DFT results

Q: What does HSE06 hybrid DFT give for Li on Zn's site in Zn2Si2SbAs3 [C2]?
A: The E(0/-1) - E_VBM is 0.02 eV and the E_CBM - E(0/-1) is 1.36 eV.

Q: What does r2SCAN meta-GGA give for the (101̄0) surface plane of hexagonal Zr₂Al₃C₄ [P6₃/mmc, #194] (terminated by Al₂C (out of Al₄C₄) over AlC₂ (out of Zr₂AlC₂), 2 Zr (out of Zr₂AlC₂), Al₂C₃ (out of Al₄C₄) and Zr₂AlC₂)?
A: The Al surface-atom displacement along the outward normal, referenced to the slab center is -0.25 Å and the C surface-atom displacement along the outward normal, referenced to the slab center is -0.04 Å.

Q: What does r2SCAN meta-GGA give for a dilute Zr solute in orthorhombic CoSe2 [Pnnm] (remark: it replaces Co)?
A: The dissolution enthalpy under solute-saturated conditions is 2.80 eV and the volume change is 24.0 Å³ per solute atom.

Q: What does r²SCAN+rVV10 give for hole self-trapping in orthorhombic SrS₃ [Aea2, #41] (remark: no self-trapped carrier was found)?
A: The self-trapping energy is 0.00 eV.

Q: What does r2SCAN meta-GGA give for the (213̄4) surface plane of rhombohedral Bi₃InO₆ [R3̄, #148] (terminated by O over O and Bi₂O, from the bulk band edges)?
A: The ionization energy is 5.17 eV.

Q: What does r²SCAN+rVV10 give for a random solid solution of Pb₀.₇₃₃Sc₀.₂₆₇S [Fm3̄m, #225] (remark: The cell didn't keep the structure that is given, since its atoms moved up to 1.2 Å from their sites and it was strained by 10%, so its values are those of a distorted form)?
A: The V/N is 25.1 A^3/atom.

Q: What does PBE0 give for Si(La)–V(O) in A-La₂O₃?
A: The complex binding energy ((Si(La)-V(O))⁺³ from Si(La)⁺¹ + V(O)⁺², positive means attraction) is 0.32 eV, the complex binding energy ((Si(La)-V(O))⁺² from Si(La)⁺¹ + V(O)⁺¹, positive means attraction) is 0.22 eV, the complex binding energy ((Si(La)-V(O))⁺¹ from Si(La)⁺¹ + V(O)⁰, positive means attraction) is 0.35 eV and the complex binding energy ((Si(La)-V(O))⁻¹ from Si(La)⁻¹ + V(O)⁰, positive means attraction) is 0.37 eV.

Q: What does r²SCAN with HSE06 band edges give for the point defect Cr(Li) in rhombohedral Li₄TaNb₃O₁₂ [R3, #146] (position 3a, x/a = 0, y/b = 0, z/c = 0.5) (remark: further charges may be stable)?
A: The E(+2/+1) - E_VBM is 4.28 eV and the E_CBM - E(+2/+1) is 0.75 eV.